RPBE//PBE0-D3(BJ) predicts that the gas-phase reaction Al(N(CH3)2)2(iPr-amd) → Al(N(CH3)2)(iPr-amd) + N(CH3)2 (iPr-amd: N,N'-diisopropylacetamidinate) (remark: not checked against measurements) has a Δ_rH(298 K) of 314.8 kJ/mol. ωB97M-V//PBE0-D3(BJ) gives the gas-phase reaction Al(CH3CH(CH2)CH3)2(MeCp) → AlH(CH3CH(CH2)CH3)(MeCp) + CH3C(CH2)CH3 (remark: this method missed its lab check) a Δ_rH(298 K) of 102.7 kJ/mol. r2SCAN-D4//PBE0-D3(BJ) gives the gas-phase reaction BH3 + NH3 → BH2(NH2) + H2 (remark: not checked against measurements) a ΔH_rxn at 298 K of -145.2 kJ/mol. RPBE//PBE0-D3(BJ) predicts that the gas-phase reaction BH2OC(CF3)(CHC(CF3)(O)) → BHOC(CF3)(CHC(CF3)(O)) + H (remark: not checked against measurements) has a Δ_rH(298 K) of 179.7 kJ/mol. PW6B95-D3(BJ)//ωB97X-D3(BJ) gives the gas-phase protolysis Ir(EtCp)(chd) + N2H4 → Ir(NH2NH)(chd) + EtCpH (EtCpH: 1-ethylcyclopentadiene, chd: 1,3-cyclohexadiene) (remark: the same calculation in ωB97M-V missed its lab check on transition metals' reaction enthalpies) a Δ_rH(298 K) of 159.7 kJ/mol. r2SCAN-D4//PBE0-D3(BJ) predicts that the gas-phase reaction Al(CH3CH(CH3)O)(C2H5)2 → Al(CH3CH(CH3)O)(C2H5)(CH2) + CH3 (remark: not checked against measurements) has a Δ_rH(298 K) of 311.0 kJ/mol. ωB97M(2)//PBE0-D3(BJ) predicts that the gas-phase reaction Y(OiPr)3 → Y(OH)(OiPr)2 + propene (remark: not checked against measurements) has a ΔH_rxn at 298 K of 65.0 kJ/mol. RPBE//PBE0-D3(BJ) predicts that the gas-phase reaction RuOF4 → RuF4 + O (remark: not checked against measurements) has a Δ_rH(298 K) of 395.9 kJ/mol. PBE0-D3(BJ)//ωB97X-D3(BJ) gives the gas-phase abstraction Pt(MeCp)(CH3)3 + OH → Pt(MeCp)(CH2)(CH3)2 + H2O (remark: the same calculation in ωB97M-V missed its lab check on transition metals' reaction enthalpies) a Δ_rH(298 K) of -76.0 kJ/mol. PW6B95-D3(BJ)//ωB97X-D3(BJ) gives the gas-phase reaction MoOCl4 + Si(NH2)(OSiH3)3 → MoO(NH2)Cl3 + SiCl(OSiH3)3 (second reactant: a molecular model of an amino group on oxide; surface modeled: silicon oxynitride) (remark: not checked against measurements) a Δ_rH(298 K) of -7.5 kJ/mol. PBE0-D3(BJ)//ωB97X-D3(BJ) predicts that the gas-phase protolysis CoCp(CO)2 + HCl → CoCl(CO)2 + CpH (remark: the same calculation in ωB97M-V missed its lab check on transition metals' reaction enthalpies) has a Δ_rH(298 K) of 37.3 kJ/mol. PBE0-D3(BJ) gives the gas-phase reaction ZrMe4 + HF → ZrMe3F + CH4 (remark: not checked against measurements) a ΔH_rxn at 298 K of -230.9 kJ/mol and an entropy change of the reaction at 298 K and 1 bar of 2 J/(mol K). r2SCAN-D4//PBE0-D3(BJ) gives the gas-phase reaction Al(tBu)3 → AlH(tBu)2 + Me2C=CH2 (remark: not checked against measurements) a ΔH_rxn at 298 K of 79.9 kJ/mol. ωB97M-V//PBE0-D3(BJ) predicts that the gas-phase reaction Al(CH2CHCH2)Cl2 → AlCl2 + CH2CHCH2 (remark: not checked against measurements) has a Δ_rH(298 K) of 287.2 kJ/mol. ωB97M-V//PBE0-D3(BJ) predicts that the gas-phase reaction Sn(tBu)(NMe2)3 + HF → SnF(NMe2)3 + isobutane (remark: not checked against measurements) has a ΔH_rxn at 298 K of -91.2 kJ/mol, a Gibbs free energy of reaction at 298 K and 1 bar of -102 kJ/mol, a Gibbs free energy of reaction at 500 K and 1 bar of -110 kJ/mol and a Gibbs free energy of reaction at 700 K and 1 bar of -117 kJ/mol. CCSD(T)//PBE0-D3(BJ) predicts that the gas-phase reaction ScCp2Cl → ScCpCl + Cp (remark: not checked against measurements; the program warned about an electronic state) has a Δ_rH(298 K) of 459.6 kJ/mol. ωB97M(2)//PBE0-D3(BJ) gives the gas-phase reaction As(NMe2)3 + H2O → As(NMe2)2(OH) + HNMe2 (remark: not checked against measurements) a ΔH_rxn at 298 K of -17.0 kJ/mol. ωB97M-V//PBE0-D3(BJ) gives the gas-phase reaction In(iPr-fmd)3 + HF → InF(iPr-fmd)2 + HiPr-fmd (iPr-fmd: N,N'-diisopropylformamidinato) (remark: not checked against measurements) a ΔH_rxn at 298 K of 9.5 kJ/mol, a Gibbs free energy of reaction at 298 K and 1 bar of -19 kJ/mol, a Gibbs free energy of reaction at 500 K and 1 bar of -39 kJ/mol and a Gibbs free energy of reaction at 700 K and 1 bar of -59 kJ/mol. ωB97M(2)//PBE0-D3(BJ) gives the gas-phase reaction Ge(NEtMe)4 → Ge(NHMe)(NEtMe)3 + C2H4 (remark: not checked against measurements) a ΔH_rxn at 298 K of 85.3 kJ/mol. CCSD(T)//ωB97X-D3(BJ) gives the gas-phase proton-transfer reaction AlF3 + HCOOH → Al(HCOO)F2 + HF a Δ_rH(298 K) of -36.4 kJ/mol. PBE0-D3(BJ) gives the gas-phase reaction MoO2HI → MoO2 + HI (remark: not checked against measurements) a ΔH_rxn at 298 K of 303.6 kJ/mol and an entropy change of the reaction at 298 K and 1 bar of 148 J/(mol K). PBE0-D3(BJ) gives the gas-phase reaction RhCp(CO)2 → Rh(CO)2 + Cp (remark: not checked against measurements) a Δ_rH(298 K) of 363.7 kJ/mol and a Δ_rS(298 K, 1 bar) of 205 J/(mol K). PBE0-D3(BJ) gives the gas-phase reaction AlH(CH3)Cl → Al(CH2)Cl + H2 (remark: not checked against measurements) a Δ_rH(298 K) of 305.2 kJ/mol and a Δ_rS(298 K, 1 bar) of 107 J/(mol K). r2SCAN-D4//ωB97X-D3(BJ) gives the gas-phase proton-transfer reaction SiH2Cl2 + HCOOH → SiH2ClOCHO + HCl a Δ_rH(298 K) of 6.9 kJ/mol. r2SCAN-D4//ωB97X-D3(BJ) predicts that the gas-phase protolysis Cu(Me-amd) + HCOOH → Cu(HCOO) + HMe-amd (HMe-amd: N,N'-dimethylacetamidine, Me-amd: N,N'-dimethylacetamidinate) (remark: the same calculation in ωB97M-V missed its lab check on transition metals' reaction enthalpies) has a Δ_rH(298 K) of -25.9 kJ/mol. optB88-vdW//PBE0-D3(BJ) predicts that the gas-phase reaction CH3CCC(CH3)O → CH3C(O)CCCH2 + H (remark: not checked against measurements) has a Δ_rH(298 K) of 355.2 kJ/mol. ωB97M-V//PBE0-D3(BJ) gives the gas-phase reaction AlH(CH3)I → AlH(CH3) + I (remark: not checked against measurements) a Δ_rH(298 K) of 355.2 kJ/mol. PBE0-D3(BJ)//ωB97X-D3(BJ) gives the gas-phase formation of InClF2 and AlCl2F from InF3 and AlCl3 via ligand exchange (remark: not checked against measurements) a Δ_rH(298 K) of -83.4 kJ/mol. r2SCAN-D4//ωB97X-D3(BJ) gives the gas-phase insertion pathway from Al(CH3)2Cl + SiF2 to Al(SiF2CH3)(CH3)Cl a Δ_rH(298 K) of -146.1 kJ/mol. ωB97M(2)//PBE0-D3(BJ) gives the gas-phase reaction ZrCp(NMe2)3 + HF → ZrCpF(NMe2)2 + HNMe2 (remark: not checked against measurements) a ΔH_rxn at 298 K of -117.8 kJ/mol. ωB97M(2)//PBE0-D3(BJ) gives the gas-phase reaction Be(NEt2)2 → Be(NHEt)(NEt2) + C2H4 (remark: not checked against measurements) a ΔH_rxn at 298 K of 78.7 kJ/mol. PW6B95-D3(BJ)//ωB97X-D3(BJ) predicts that the gas-phase reaction Si(CH3)3(OCH3) + Si(OH)(OSiH3)3 → Si(CH3)3(OSi(OSiH3)3) + CH3OH (second reactant: a molecular model of a lone silanol; surface modeled: silica) (remark: not checked against measurements) has a Δ_rH(298 K) of -29.1 kJ/mol.